Relaxed structures from a DFT study of interstitial C in Mg3CdTe4 (P-43m)

They can include metastable forms and reference structures, such as a clean host or a free molecule. Learned potentials proposed many of the starting structures, and made any amorphous part.

A periodic cell (1 C, 6 Cd, 18 Mg and 24 Te atoms, charge +1, atomic moments summing to 0.5 μB), relaxed in r2SCAN+rVV10 with forces of up to 0.18 eV/Å left:
49
Lattice="6.4584 -6.4584 6.4584 6.4584 -6.4584 -6.4584 6.4584 12.9167 0" pbc="T T T"
Te 8.061 -4.891 -4.823
Te 11.174 -1.599 -4.828
C 9.47 4.204 -4.708
Te 11.631 4.501 -4.704
Te 8.561 2.222 -4.484
Mg 9.454 6.028 -3.441
Mg 9.703 -6.506 -3.279
Mg 6.453 -3.344 -3.169
Mg 9.819 0.053 -3.09
Mg 6.398 3.346 -3.049
Mg 13.208 2.974 -2.948
Te 14.383 -1.456 -1.851
Te 11.167 7.885 -1.818
Te 11.234 -4.763 -1.67
Te 8.082 -1.617 -1.68
Te 1.664 -1.658 -1.64
Te 4.794 1.606 -1.618
Te 17.73 1.622 -1.599
Te 8.206 -8.08 -1.544
Te 11.318 1.666 -1.446
Te 7.972 4.895 -1.4
Cd 12.588 -6.759 -0.344
Mg 16.037 -2.938 -0.343
Mg 3.321 -3.307 -0.119
Cd 12.848 6.464 -0.081
Mg 9.645 -3.181 0.025
Cd 6.447 -0.034 -0.007
Mg 3.191 3.182 0.026
Mg 9.741 -9.699 0.102
Cd 12.95 -0.008 0.122
Mg 9.649 3.279 0.092
Cd 6.361 6.595 0.141
Te 8.055 -4.844 1.572
Te 4.832 -1.699 1.603
Te 8.062 1.604 1.637
Te 8.21 8.108 1.608
Te 11.336 -8.08 1.728
Te 11.274 -1.642 1.678
Te 14.608 1.606 1.677
Te 11.362 4.793 1.655
Mg 6.403 3.234 3.12
Mg 9.636 -6.422 3.211
Mg 6.464 -3.279 3.207
Mg 9.698 0.047 3.232
Mg 12.959 3.187 3.247
Mg 9.776 6.465 3.151
Te 8.124 -1.664 4.795
Te 11.236 1.706 4.855
Cd 12.928 6.44 6.397

A periodic cell (1 C, 6 Cd, 18 Mg and 24 Te atoms, charge +3, atomic moments summing to 0.5 μB), relaxed in r2SCAN+rVV10 with forces of up to 0.21 eV/Å left:
49
Lattice="6.4584 -6.4584 6.4584 6.4584 -6.4584 -6.4584 6.4584 12.9167 0" pbc="T T T"
Te 8.054 -4.847 -4.879
Te 11.33 -1.573 -4.8
Te 8.187 1.67 -4.817
Te 11.287 4.855 -4.816
Mg 9.626 -6.413 -3.267
Mg 12.938 3.254 -3.291
Mg 9.688 6.496 -3.268
Mg 6.493 -3.299 -3.241
Mg 12.929 -3.179 -3.219
Mg 9.783 0.067 -3.202
Te 4.485 1.947 -1.982
Te 8.146 -8.085 -1.663
Te 11.32 -4.883 -1.714
Te 8.117 -1.638 -1.746
Te 14.568 -1.642 -1.654
Te 11.317 1.728 -1.654
Te 4.823 -4.778 -1.638
Te 17.673 1.586 -1.638
Te 8.122 4.875 -1.645
Cd 12.537 6.064 -0.346
Mg 9.827 -3.143 -0.153
Cd 13.004 0.101 -0.122
Mg 9.574 9.632 -0.061
Mg 16.195 -3.164 -0.037
Mg 16.095 3.175 -0.031
Mg 9.685 3.253 -0.05
Cd 6.471 6.487 -0.046
Mg 3.217 3.307 0.222
Cd 6.827 -0.359 0.304
Cd 12.632 -6.118 0.368
Te 4.666 -1.566 1.497
Te 11.35 -1.537 1.479
Te 11.329 -8.212 1.577
Te 8.065 1.703 1.596
Te 14.553 1.652 1.628
Te 8.074 8.089 1.619
Te 11.236 4.794 1.686
Te 8.317 -4.571 1.87
Mg 6.077 -3.231 3.142
Mg 13.04 -3.023 3.07
Mg 9.815 0.119 3.069
Mg 9.678 -6.754 3.198
Mg 12.891 3.167 3.205
Mg 9.618 6.461 3.2
C 9.351 -3.502 3.436
Te 8.286 -1.932 4.459
Te 11.26 1.632 4.824
Te 14.468 4.787 4.805
Cd 12.867 6.432 6.424

A periodic cell (1 C, 12 Cd, 36 Mg and 48 Te atoms, charge +3, atomic moments summing to 0.5 μB), relaxed in r2SCAN+rVV10:
97
Lattice="6.4584 12.9167 6.4584 6.4584 6.4584 -12.9167 -6.4584 12.9167 -6.4584" pbc="T T T"
Te 1.608 20.987 -17.732
Mg 3.153 19.316 -16.172
Mg 3.236 25.824 -16.094
Te 1.613 17.696 -14.561
Te 4.776 14.487 -14.518
Te 4.82 27.464 -14.542
Cd 0.027 19.393 -12.975
Cd 6.429 12.882 -12.894
Mg 3.157 16.098 -12.929
Mg 3.22 22.605 -12.937
Cd 6.451 25.827 -12.918
Cd 6.081 19.708 -12.551
Te -1.557 17.666 -11.367
Te 4.811 11.256 -11.285
Te 1.632 14.491 -11.29
Te 4.796 17.643 -11.278
Te 1.659 20.97 -11.305
Te 4.845 24.15 -11.312
Te 8.077 27.452 -11.278
Te 8.054 14.491 -11.237
Mg 0.116 22.718 -9.837
Mg 6.446 9.674 -9.7
Mg 3.235 12.886 -9.701
Mg -0.011 16.05 -9.715
Mg 3.239 19.356 -9.689
Mg 6.484 22.604 -9.69
Mg 3.251 25.8 -9.734
Mg 9.62 25.82 -9.677
Mg 6.431 29.034 -9.696
Mg 6.477 16.138 -9.639
Mg 9.693 19.344 -9.624
Te 4.815 8.078 -8.108
Te 1.627 11.269 -8.109
Te 8.095 11.25 -8.114
Te -1.643 14.512 -8.11
Te 4.8 14.555 -8.124
Te 1.622 17.699 -8.149
Te 8.089 17.726 -8.071
Te 4.848 20.976 -8.139
Te 11.268 21.002 -8.082
Te 1.645 24.199 -8.108
Te 8.09 24.17 -8.084
Te 4.818 27.425 -8.122
Mg 3.349 9.802 -6.551
Cd 6.555 13.014 -6.553
Cd 0.045 12.933 -6.488
Mg -3.25 16.05 -6.47
Mg 3.257 16.14 -6.469
Cd 6.447 19.363 -6.46
Cd 12.903 19.362 -6.467
Mg 3.28 22.598 -6.532
Mg 9.678 22.585 -6.455
Cd 6.442 25.809 -6.48
Mg 3.246 28.977 -6.467
Mg 9.712 16.162 -6.448
Cd 0.345 18.995 -6.094
Te -1.664 11.328 -4.89
Te 4.916 11.369 -4.922
Te 1.634 21.075 -4.851
Te 1.616 14.583 -4.834
Te 8.129 14.565 -4.828
Te -1.699 17.697 -4.817
Te 11.294 17.739 -4.818
Te 4.799 17.762 -4.818
Te 8.086 20.986 -4.839
Te 4.818 24.167 -4.846
Te 1.914 8.322 -4.493
Mg 3.348 13.015 -3.372
Mg 6.473 16.15 -3.279
Mg 9.696 19.384 -3.273
Mg 6.487 22.607 -3.287
Mg 3.232 25.79 -3.254
Mg 3.272 6.084 -3.224
Mg -0.298 9.68 -3.244
Mg 0.002 16.15 -3.204
Mg 3.236 19.432 -3.24
Mg 0 22.604 -3.167
C 2.868 9.284 -2.848
Te 4.515 8.334 -1.901
Te 1.917 10.939 -1.898
Te -1.673 14.518 -1.7
Te 1.636 17.776 -1.668
Te 1.58 4.747 -1.591
Te 4.822 14.586 -1.649
Te 8.15 17.713 -1.645
Te 4.83 21.071 -1.624
Te 1.64 24.202 -1.632
Cd 6.097 18.99 -0.343
Cd 6.478 12.95 -0.062
Mg 3.2 16.167 -0.044
Mg 3.166 22.603 0.022
Mg 3.277 9.68 0.338
Te 1.696 14.528 1.631
Te 8.101 14.523 1.628
Te 4.911 11.354 1.686
Te 4.788 17.692 1.696
Mg 6.464 16.056 3.225

A periodic cell (1 C, 6 Cd, 18 Mg and 24 Te atoms, atomic moments summing to 1.1 μB), relaxed in r2SCAN+rVV10 with forces of up to 0.22 eV/Å left:
49
Lattice="6.4584 -6.4584 6.4584 6.4584 -6.4584 -6.4584 6.4584 12.9167 0" pbc="T T T"
Te 8.144 -4.814 -4.885
Te 8.176 1.66 -4.877
Te 11.271 4.902 -4.896
Mg 9.769 -6.421 -3.291
Mg 9.735 0 -3.279
Mg 12.917 3.344 -3.325
Mg 6.529 -3.281 -3.197
Mg 6.598 3.257 -3.209
Mg 9.725 6.521 -3.226
Mg 15.545 0.631 -2.638
Te 8.212 -8.116 -1.725
Te 11.367 -4.804 -1.684
Te 8.184 -1.642 -1.652
Te 11.395 1.624 -1.727
Te 4.912 1.667 -1.653
Te 4.933 -4.912 -1.568
Te 8.265 4.821 -1.59
Te 14.363 -1.605 -1.45
Mg 3.296 -3.185 -0.112
Mg 16.233 -3.221 -0.094
Mg 3.275 3.259 -0.059
Cd 6.498 6.476 -0.115
Mg 9.812 -9.576 0.024
Cd 12.958 -6.451 -0.008
Mg 9.722 -3.287 -0.008
Cd 6.599 0.063 -0.029
Mg 10.154 3.388 0.003
Cd 12.887 6.127 0.06
Cd 12.743 0.022 0.178
C 11.827 4.459 1.1
Te 4.887 -1.579 1.532
Te 14.646 1.636 1.532
Te 8.261 1.744 1.523
Te 8.063 8.216 1.532
Te 8.063 -4.923 1.555
Te 4.882 4.859 1.559
Te 11.373 -8.051 1.709
Te 11.224 -1.692 1.754
Te 10.431 4.945 2.51
Mg 12.923 3.394 2.777
Mg 6.504 -3.206 3.105
Mg 6.539 3.258 3.135
Mg 9.725 -6.395 3.235
Mg 9.684 0.086 3.253
Te 11.428 1.728 4.68
Te 14.542 4.795 4.673
Te 8.097 -1.622 4.777
Te 4.922 -4.715 4.851
Cd 6.541 -6.493 6.39

A periodic cell (1 C, 6 Cd, 18 Mg and 24 Te atoms, charge -1, atomic moments summing to 0.5 μB), relaxed in r2SCAN+rVV10 with forces of up to 0.12 eV/Å left:
49
Lattice="6.4584 -6.4584 6.4584 6.4584 -6.4584 -6.4584 6.4584 12.9167 0" pbc="T T T"
Te 8.158 -4.818 -4.89
Te 8.199 1.667 -4.89
Te 11.284 4.909 -4.897
Mg 9.771 -6.43 -3.277
Mg 9.759 -0.024 -3.318
Mg 12.941 3.376 -3.291
Mg 6.512 -3.288 -3.219
Mg 6.624 3.268 -3.211
Mg 9.743 6.504 -3.197
Te 11.384 1.612 -1.775
Te 8.163 -8.023 -1.682
Te 11.396 -4.796 -1.699
Te 8.193 -1.657 -1.692
Te 4.916 1.658 -1.678
Te 11.393 -11.072 -1.568
Te 4.93 -4.881 -1.567
Te 8.303 4.777 -1.564
Te 14.357 -1.53 -1.404
Mg 3.245 -3.156 -0.173
Mg 16.235 -3.186 -0.131
Cd 6.576 0.011 -0.053
Mg 3.31 3.245 -0.052
Cd 6.554 6.464 -0.098
Mg 9.747 -9.527 0.022
Cd 12.96 -6.444 0
Mg 9.75 -3.271 -0.025
Mg 10.193 3.288 0.072
Cd 12.747 0.106 0.191
Cd 12.741 6.11 0.215
C 11.76 4.383 1.11
Te 8.064 -4.871 1.523
Te 4.856 -1.6 1.519
Te 8.229 1.65 1.512
Te 8.057 8.278 1.522
Te 14.674 1.647 1.578
Te 4.935 4.822 1.567
Te 11.357 -8.028 1.71
Te 11.248 -1.68 1.745
Te 10.294 4.803 2.583
Mg 12.822 3.347 2.721
Mg 6.524 -3.181 3.103
Mg 9.682 -6.369 3.212
Mg 6.643 3.275 3.167
Mg 9.7 0.069 3.265
Mg 9.286 7.04 3.66
Te 14.479 4.818 4.622
Te 11.441 1.681 4.718
Te 8.117 -1.622 4.804
Cd 6.522 -6.463 6.364

A periodic cell (1 C, 12 Cd, 36 Mg and 48 Te atoms, charge -1, atomic moments summing to 0.5 μB), relaxed in r2SCAN+rVV10:
97
Lattice="6.4584 12.9167 6.4584 6.4584 6.4584 -12.9167 -6.4584 12.9167 -6.4584" pbc="T T T"
Te 1.646 21.023 -17.717
Mg -0.017 16.217 -16.109
Mg 3.254 19.433 -16.083
Mg 3.25 25.826 -16.119
Te 1.655 17.773 -14.517
Te 4.807 27.51 -14.523
Cd 6.435 6.505 -12.89
Cd 6.457 12.898 -12.914
Cd -0.011 12.963 -12.905
Mg 3.259 16.158 -12.897
Cd -0.008 19.383 -12.882
Cd 6.463 19.369 -12.887
Mg 3.25 22.574 -12.874
Cd 6.236 25.929 -12.661
Te 4.806 11.231 -11.314
Te 1.647 14.573 -11.265
Te -1.632 17.708 -11.276
Te 4.834 17.745 -11.243
Te 1.655 20.977 -11.233
Te 8.075 27.534 -11.219
Te 4.737 24.145 -11.113
Mg 6.445 9.685 -9.674
Mg 3.235 12.881 -9.717
Mg -3.229 12.971 -9.686
Mg 6.533 16.148 -9.684
Mg 9.662 19.433 -9.704
Mg 0.011 22.598 -9.668
Mg 9.674 25.825 -9.692
Mg 0.073 16.192 -9.617
Mg 3.246 19.36 -9.584
Mg 6.449 22.53 -9.6
Mg 3.177 25.849 -9.597
Te 4.899 14.467 -8.19
Te 4.81 8.083 -8.084
Te 8.137 11.227 -8.092
Te 1.644 11.273 -8.099
Te -1.609 14.572 -8.082
Te 8.118 17.793 -8.132
Te 11.274 21.046 -8.095
Te 8.073 24.215 -8.074
Te 4.809 27.518 -8.079
Te 4.878 20.911 -7.954
Te 1.615 24.187 -8.038
Te 1.784 17.653 -7.949
Cd 6.488 12.887 -6.471
Mg 9.654 16.201 -6.487
Mg 3.232 9.693 -6.44
Cd 0.067 12.953 -6.44
Mg -3.199 16.156 -6.433
Cd 0.077 19.318 -6.426
Mg 9.607 22.547 -6.44
Mg 3.268 22.596 -6.447
Mg -3.252 9.844 -6.33
Mg 3.692 16.152 -6.326
Cd 6.261 18.988 -6.23
C 5.289 17.25 -5.332
Te 8.161 14.506 -4.867
Te 1.731 14.572 -4.875
Te 7.973 20.931 -4.863
Te 1.636 8.057 -4.839
Te 4.837 11.28 -4.808
Te -1.593 17.73 -4.788
Te 11.257 17.777 -4.811
Te 1.493 21.195 -4.816
Te 4.817 24.236 -4.812
Te -1.588 11.367 -4.744
Te 3.819 17.713 -3.869
Mg 6.301 16.207 -3.69
Mg 6.465 22.614 -3.257
Mg 0 3.252 -3.237
Mg 3.253 6.453 -3.23
Mg 0.02 9.666 -3.229
Mg 3.22 12.929 -3.201
Mg 0.137 16.18 -3.223
Mg 9.616 19.402 -3.226
Mg -0.115 22.752 -3.202
Mg 2.805 19.935 -2.76
Te 7.961 17.683 -1.791
Te 4.869 14.612 -1.725
Te 1.655 4.818 -1.629
Te 4.867 8.047 -1.617
Te -1.637 8.082 -1.636
Te 1.641 11.26 -1.619
Te -1.568 14.593 -1.617
Te 1.622 24.259 -1.616
Te 4.851 21.218 -1.462
Te 1.397 17.879 -1.379
Cd 6.423 12.985 -0.053
Mg 3.226 16.194 -0.096
Mg 9.61 16.214 -0.061
Cd 6.458 19.333 -0.061
Mg 3.26 9.663 -0.009
Te 1.667 8.063 1.619
Te 4.769 11.37 1.589
Te 1.637 14.611 1.606
Te 8.086 14.585 1.615
Te 4.812 17.746 1.613

A periodic cell (12 Cd, 36 Mg and 48 Te atoms), relaxed in r2SCAN+rVV10:
96
Lattice="6.4584 12.9167 6.4584 6.4584 6.4584 -12.9167 -6.4584 12.9167 -6.4584" pbc="T T T"
Mg -0.003 16.169 -16.137
Te 1.641 17.749 -14.542
Te 4.808 27.482 -14.546
Cd 6.449 6.485 -12.914
Cd -0.013 12.941 -12.915
Mg 3.239 16.143 -12.922
Cd 0.003 19.383 -12.908
Mg 3.235 22.598 -12.902
Cd 6.437 25.856 -12.891
Te 4.828 11.27 -11.284
Te 1.644 14.553 -11.281
Te -1.632 17.735 -11.283
Te 4.833 17.732 -11.283
Te 1.643 21.005 -11.267
Te 8.093 21.019 -11.278
Te 4.809 24.207 -11.261
Te 8.092 27.484 -11.266
Mg -0.004 9.701 -9.69
Mg 6.465 9.683 -9.683
Mg -3.237 12.932 -9.69
Mg 3.236 12.908 -9.691
Mg 0.01 16.148 -9.687
Mg 6.465 16.133 -9.689
Mg 3.242 19.364 -9.684
Mg 9.677 19.372 -9.688
Mg 0.001 22.598 -9.683
Mg 6.451 22.609 -9.681
Mg 3.21 25.839 -9.668
Mg 9.678 25.823 -9.689
Te 4.824 8.088 -8.098
Te 1.638 11.284 -8.091
Te 8.103 11.271 -8.086
Te 4.826 14.546 -8.09
Te -1.63 14.558 -8.097
Te 1.645 17.74 -8.09
Te 8.075 17.745 -8.085
Te 4.813 21.017 -8.092
Te 11.267 21.022 -8.101
Te 1.614 24.205 -8.082
Te 8.077 24.206 -8.084
Te 4.811 27.49 -8.094
Mg 3.23 9.679 -6.461
Cd 0.009 12.929 -6.455
Cd 6.462 12.908 -6.453
Mg -3.22 16.147 -6.455
Mg 3.236 16.144 -6.454
Mg 9.676 16.157 -6.45
Cd 0.014 19.373 -6.455
Mg 3.224 22.614 -6.457
Mg 9.675 22.609 -6.46
Mg -3.239 9.712 -6.448
Cd 6.443 19.381 -6.45
Te 1.638 8.083 -4.825
Te -1.621 11.293 -4.818
Te 4.823 11.273 -4.822
Te -4.811 14.554 -4.816
Te 1.641 14.558 -4.812
Te 8.082 14.558 -4.816
Te -1.619 17.734 -4.824
Te 4.808 17.751 -4.811
Te 11.28 17.753 -4.826
Te 1.629 21.026 -4.814
Te 8.085 21.016 -4.821
Te 4.816 24.214 -4.823
Mg 3.23 6.445 -3.228
Mg 0.003 9.681 -3.233
Mg -3.214 12.921 -3.219
Mg 3.23 12.907 -3.228
Mg 0.013 16.152 -3.216
Mg 6.445 16.152 -3.229
Mg -3.217 19.361 -3.225
Mg 3.213 19.388 -3.213
Mg 9.679 19.38 -3.233
Mg -0.009 22.619 -3.218
Te 1.634 4.815 -1.634
Te -1.635 8.083 -1.644
Te 4.826 8.08 -1.637
Te 1.64 11.272 -1.633
Te -1.623 14.557 -1.625
Te 4.805 14.561 -1.638
Te 1.611 17.771 -1.614
Te 8.079 17.752 -1.643
Te 4.811 21.033 -1.633
Te 1.625 24.222 -1.63
Cd 0.002 6.456 -0.001
Mg 3.236 9.674 -0.002
Cd 0.011 12.912 0.003
Cd 6.433 12.933 0.004
Mg 3.212 16.157 -0.008
Mg 9.671 16.16 -0.002
Cd 6.45 19.388 -0.01
Te 1.646 8.08 1.637
Te 4.812 11.286 1.631
Te 8.079 14.563 1.63
Te 4.816 17.746 1.619
Mg 6.446 16.156 3.223

A periodic cell (1 C, 6 Cd, 18 Mg and 24 Te atoms, atomic moments summing to 1 μB), relaxed in r2SCAN+rVV10:
49
Lattice="6.4584 -6.4584 6.4584 6.4584 -6.4584 -6.4584 6.4584 12.9167 0" pbc="T T T"
Cd 6.451 -6.408 -6.378
Te 11.273 -1.587 -4.859
Te 8.092 1.611 -4.789
Te 11.236 4.842 -4.822
Te 7.948 -4.67 -4.728
C 4.865 -1.665 -3.586
Mg 9.625 -6.396 -3.292
Mg 12.852 3.21 -3.277
Mg 9.691 -0.044 -3.193
Mg 6.448 3.212 -3.192
Mg 9.721 6.468 -3.167
Mg 6.313 -3.085 -2.969
Te 11.263 -4.729 -1.753
Te 14.467 4.848 -1.74
Te 14.548 -1.637 -1.607
Te 11.279 1.618 -1.627
Te 8.103 4.809 -1.637
Te 8.182 -1.648 -1.501
Te 4.858 1.675 -1.516
Te 11.298 8.009 -1.481
Te 8.044 11.25 -1.494
Cd 13.151 -6.228 -0.314
Mg 15.929 3.034 -0.256
Mg 16.132 -3.235 0.023
Cd 6.516 0.008 0.043
Cd 12.925 0.011 0.022
Mg 9.701 3.224 -0.001
Cd 6.489 6.469 -0.024
Cd 6.552 -6.492 0.122
Mg 9.716 -3.319 0.095
Mg 3.189 3.231 0.058
Mg 9.698 9.657 0.069
Te 11.163 -7.946 0.847
Te 11.325 -1.658 1.643
Te 11.311 4.771 1.648
Te 4.826 -1.605 1.661
Te 14.564 1.643 1.688
Te 8.13 1.667 1.675
Te 8.09 8.056 1.678
Te 8.231 -4.962 1.788
Mg 6.484 -3.267 3.173
Mg 9.754 0.009 3.196
Mg 6.47 3.316 3.171
Mg 9.697 6.389 3.213
Mg 12.927 3.241 3.294
Mg 9.872 -6.655 3.485
Te 8.173 -1.673 4.729
Te 11.277 1.637 4.849
Te 11.31 8.029 4.758

A periodic cell (1 C, 6 Cd, 18 Mg and 24 Te atoms, charge +4), relaxed in HSE06:
49
Lattice="6.4584 -6.4584 6.4584 6.4584 -6.4584 -6.4584 6.4584 12.9167 0" pbc="T T T"
Te 11.255 4.81 -4.729
Te 8.427 -4.5 -4.56
Te 10.949 -1.94 -4.564
C 9.687 -3.219 -3.295
Mg 9.684 -6.735 -3.238
Mg 6.15 -3.306 -3.237
Mg 9.688 0.298 -3.243
Mg 12.916 3.231 -3.196
Mg 9.614 6.437 -3.213
Te 10.973 -4.47 -2.033
Te 8.397 -1.968 -2.033
Te 4.871 1.552 -1.743
Te 11.3 -11.217 -1.592
Te 14.63 -1.547 -1.591
Te 11.319 1.666 -1.591
Te 8.081 4.754 -1.6
Te 14.52 4.793 -1.595
Te 11.208 8.003 -1.583
Te 8.123 11.235 -1.603
Mg 3.238 3.229 -0.344
Cd 6.854 6.841 -0.331
Mg 16.16 -3.171 0.023
Cd 12.94 0.021 0
Mg 16.038 3.149 0.012
Mg 9.795 3.308 0.012
Cd 12.899 6.427 0.006
Mg 9.672 9.631 0.022
Mg 9.684 -3.221 0.211
Cd 13.256 -6.864 0.395
Cd 6.127 0.388 0.401
Te 11.153 -8.109 1.605
Te 8.071 -4.867 1.633
Te 14.484 -4.729 1.586
Te 4.879 -1.729 1.6
Te 11.306 -1.588 1.635
Te 8.222 1.651 1.607
Te 14.512 1.606 1.683
Te 11.318 4.849 1.687
Te 8.119 8.109 1.73
Mg 9.601 -6.486 3.228
Mg 6.49 -3.297 3.224
Mg 12.882 -3.166 3.222
Mg 9.776 0.031 3.232
Mg 12.913 3.223 3.227
Mg 6.762 3.313 3.212
Mg 9.765 6.487 3.245
Te 8.056 -1.564 4.711
Te 11.254 1.672 4.868
Cd 12.529 6.063 6.123

A periodic cell (1 C, 6 Cd, 18 Mg and 24 Te atoms, charge +3, net moment 1 μB), relaxed in HSE06:
49
Lattice="6.4584 -6.4584 6.4584 6.4584 -6.4584 -6.4584 6.4584 12.9167 0" pbc="T T T"
Te 8.253 1.605 -4.87
Te 11.344 -1.575 -4.811
Te 11.332 4.839 -4.79
Te 8.074 -4.86 -4.747
Mg 6.818 3.279 -3.261
Mg 9.631 -6.508 -3.166
Mg 6.454 -3.28 -3.16
Mg 12.899 -3.147 -3.187
Mg 9.772 -0.013 -3.192
Mg 12.927 3.22 -3.234
Mg 9.775 6.473 -3.227
Te 4.585 2.009 -1.96
Te 11.305 -4.838 -1.682
Te 8.099 -1.603 -1.668
Te 4.831 -4.827 -1.599
Te 14.578 -1.657 -1.593
Te 1.683 -1.612 -1.573
Te 17.749 1.607 -1.575
Te 11.265 1.655 -1.596
Te 14.546 4.764 -1.609
Te 8.173 4.906 -1.599
Cd 13.345 0.425 -0.298
Mg 9.577 -3.349 -0.117
Cd 12.858 6.363 -0.054
Mg 9.717 -9.675 0.001
Mg 16.266 -3.158 0.001
Cd 0.019 -0.014 0.016
Mg 9.749 3.316 0.009
Cd 6.54 6.507 0.029
Mg 9.677 9.634 0.006
Mg 3.231 3.226 0.282
Cd 12.572 -6.091 0.4
Cd 6.819 -0.386 0.431
Te 8.034 -4.897 1.536
Te 8.046 1.773 1.598
Te 11.309 -8.135 1.687
Te 4.767 -1.663 1.686
Te 14.626 1.707 1.735
Te 11.295 4.825 1.685
Te 8.126 8.086 1.694
Te 11.029 -1.872 1.923
Mg 9.556 -6.538 3.129
Mg 6.36 -3.41 3.136
Mg 9.721 0.365 3.227
Mg 12.961 3.318 3.269
Mg 9.721 6.453 3.254
C 10.072 -2.838 3.542
Te 8.447 -1.89 4.503
Te 11.389 1.695 4.872

A periodic cell (1 C, 6 Cd, 18 Mg and 24 Te atoms, charge +2), relaxed in HSE06 with forces of up to 0.16 eV/Å left:
49
Lattice="6.4584 -6.4584 6.4584 6.4584 -6.4584 -6.4584 6.4584 12.9167 0" pbc="T T T"
Te 8.166 1.605 -4.777
Te 11.242 4.877 -4.783
Te 8.225 -4.558 -4.577
Mg 9.949 0.059 -3.374
Mg 5.236 -3.209 -3.261
C 7.344 -3.22 -3.258
Mg 6.453 3.172 -3.24
Mg 12.83 3.227 -3.222
Mg 9.514 6.371 -3.218
Mg 9.899 -6.498 -3.086
Te 8.262 -1.925 -1.919
Te 7.998 -7.981 -1.759
Te 4.815 1.526 -1.691
Te 11.261 -11.183 -1.597
Te 11.513 -4.854 -1.642
Te 14.615 -1.665 -1.64
Te 11.31 1.598 -1.567
Te 8.038 4.713 -1.598
Te 1.543 -1.484 -1.515
Te 10.934 7.946 -1.419
Cd 6.451 -0.158 -0.157
Mg 3.489 3.331 -0.079
Mg 15.954 3.284 -0.121
Cd 13.091 -6.509 0.046
Mg 16.188 -3.233 0.004
Cd 13.017 -0.022 -0.002
Mg 9.702 3.198 0.032
Cd 6.529 6.497 -0.05
Cd 12.896 6.452 0.009
Cd 12.793 -12.768 0.127
Mg 9.937 -3.408 0.052
Mg 9.469 9.728 0.129
Te 10.962 -7.826 1.412
Te 7.988 -4.683 1.532
Te 8.124 1.43 1.497
Te 4.799 -1.627 1.576
Te 11.34 -1.648 1.611
Te 5.01 4.784 1.632
Te 11.289 4.823 1.647
Te 14.54 1.701 1.668
Te 8.023 8.06 1.746
Mg 6.661 3.149 3.148
Mg 9.447 -6.326 3.206
Mg 6.421 -3.163 3.238
Mg 9.73 -0.045 3.222
Mg 12.898 3.284 3.299
Mg 9.736 6.463 3.263
Te 8.158 -1.705 4.846
Te 11.287 1.615 4.825

A periodic cell (1 C, 6 Cd, 18 Mg and 24 Te atoms, charge +1, net moment 1 μB), relaxed in HSE06:
49
Lattice="6.4584 -6.4584 6.4584 6.4584 -6.4584 -6.4584 6.4584 12.9167 0" pbc="T T T"
Cd 6.433 -6.208 -6.242
Te 8.177 1.61 -4.813
Te 11.247 4.912 -4.813
Te 8.338 -4.572 -4.603
C 7.418 -3.218 -3.252
Mg 9.886 0.016 -3.348
Mg 5.364 -3.209 -3.247
Mg 6.462 3.144 -3.248
Mg 12.805 3.253 -3.223
Mg 9.501 6.378 -3.236
Mg 9.844 -6.478 -3.137
Te 8.381 -1.905 -1.89
Te 14.583 -1.666 -1.657
Te 4.856 1.501 -1.68
Te 14.44 4.931 -1.743
Te 11.263 -11.192 -1.566
Te 11.485 -4.887 -1.619
Te 11.291 1.608 -1.587
Te 8.043 4.711 -1.61
Te 1.522 -1.466 -1.493
Te 10.885 7.963 -1.438
Cd 6.546 -0.245 -0.222
Mg 3.449 3.277 -0.066
Mg 15.936 3.279 -0.111
Mg 9.866 -3.391 0.033
Mg 16.188 -3.214 -0.016
Cd 12.967 -0.034 -0.011
Mg 9.692 3.193 0.04
Cd 6.54 6.493 -0.041
Cd 12.864 6.495 -0.016
Cd 13.067 -6.539 0.054
Mg 9.475 9.754 0.132
Te 10.942 -7.86 1.43
Te 8.107 1.434 1.503
Te 7.982 -4.715 1.572
Te 11.331 -1.675 1.624
Te 4.826 -1.62 1.568
Te 5 4.798 1.603
Te 11.271 4.841 1.646
Te 14.495 1.69 1.655
Te 8.018 8.087 1.754
Mg 6.597 3.131 3.149
Mg 9.473 -6.343 3.229
Mg 6.41 -3.167 3.247
Mg 9.731 -0.039 3.215
Mg 12.895 3.311 3.299
Mg 9.723 6.479 3.276
Te 8.166 -1.7 4.833
Te 11.299 1.622 4.821

A periodic cell (1 C, 6 Cd, 18 Mg and 24 Te atoms, net moment 2 μB), relaxed in HSE06:
49
Lattice="6.4584 -6.4584 6.4584 6.4584 -6.4584 -6.4584 6.4584 12.9167 0" pbc="T T T"
Te 8.221 -5.623 -4.978
C 8.053 -3.61 -4.789
Te 11.325 -1.471 -4.789
Te 7.985 1.647 -4.769
Te 11.21 4.711 -4.808
Mg 6.606 -2.982 -3.376
Mg 12.9 -3.15 -3.249
Mg 9.667 0.076 -3.188
Mg 12.96 3.2 -3.25
Mg 9.733 6.47 -3.219
Mg 6.364 3.249 -3.148
Mg 9.91 -6.706 -3.027
Te 4.98 -4.759 -1.791
Te 11.232 -4.723 -1.655
Te 11.282 -11.269 -1.612
Te 14.557 -1.609 -1.637
Te 11.297 1.686 -1.61
Te 14.555 4.742 -1.564
Te 8.089 4.861 -1.647
Te 8.059 -1.479 -1.549
Te 4.657 1.792 -1.475
Cd 6.472 -6.407 -0.052
Mg 3.334 -3.269 -0.089
Cd 12.828 -6.391 -0.008
Mg 16.042 -3.288 0.012
Mg 9.623 -3.154 0.009
Cd 12.884 -0.02 -0.018
Cd 6.376 0.137 0.037
Mg 9.682 3.289 -0.002
Cd 6.483 6.533 -0.043
Mg 16.146 3.195 0.095
Mg 3.035 3.503 0.21
Te 11.194 -7.982 1.641
Te 8.106 -4.826 1.625
Te 4.919 -1.722 1.616
Te 11.253 -1.612 1.649
Te 14.54 1.561 1.635
Te 8.079 1.719 1.639
Te 11.297 4.886 1.605
Te 8.158 8.13 1.581
Mg 12.885 3.19 3.141
Mg 9.658 0.051 3.204
Mg 9.689 6.485 3.219
Mg 9.671 -6.373 3.311
Mg 6.525 -3.263 3.254
Te 14.573 4.709 4.726
Te 8.022 -1.517 4.799
Te 11.251 1.672 4.811
Cd 12.689 6.139 6.229
